| Formula | Space group | System | Method | Result |
|---|---|---|---|---|
| KMn₂SbSe | C2/m | - | r²SCAN+rVV10 | largest atomic moment 4.08 μB; magnetisation 0.00 T; lead of parallel spins over the best other order -374 meV per magnetic atom |
| Ru₂VGa | P4/mmm | - | r2SCAN meta-GGA | spin polarisation of the current, negative for the minority spin 0.0 %; lowest plasma frequency of any direction 1.08 eV; highest plasma frequency of any direction 1.15 eV; resistivity times mean free path 112.4 10⁻¹⁶ Ω m²; resistivity times mean free path, along the best axis 109.9 10⁻¹⁶ Ω m²; resistivity times mean free path, along the worst axis 113.7 10⁻¹⁶ Ω m² |
| Cs3CuPdS4 | Cmcm | element: Cu | harmonic phonons in HSE06 (as a correction to r²SCAN's) | lowest optical phonon at Γ (negative if imaginary) by HSE06 -14 cm⁻¹; highest phonon at Γ without the LO shift by HSE06 374 cm⁻¹; lowest phonon among the waves that double the cell (negative if imaginary) by HSE06 -7 cm⁻¹; most imaginary phonon (negative, or 0 if there is none) by HSE06 -14 cm⁻¹; top of the phonon spectrum by HSE06 378 cm⁻¹ |
| Tl₂Si₂O₇ | C2/m | - | r2SCAN meta-GGA | energy of formation -1.99 eV per atom |
| LaRePO | P4/nmm | - | anisotropic Eliashberg theory in PBEsol | superconducting temperature by anisotropic Eliashberg theory 5.2 K |
| ScMgPd | P6̄2m | - | r2SCAN meta-GGA | density 5.07 g/cm³; energy above competing phases 11 meV/atom; cohesive energy 3.89 eV/atom; states at Fermi level 0.84 per eV per atom |
| Li₃Pt₃H₄ | Pmmm | - | DFT (PBEsol) | density 11.08 g/cm³; states at Fermi level 0.17 per eV per atom |
| Ti₂AuN MAX phase | - | - | r²SCAN+rVV10 | share of sunlight that a flat surface absorbs 41 %; plasmonic quality −ε1/ε2 at 633 nm 0.00; reflectance at 633 nm 50 %; transmittance of daylight through a film 10 nm thick 23 %; contrast of the reflectance between polarisations at 633 nm 8 points; mean ε2 of the transitions between bands from 800 to 2500 nm 48.0 |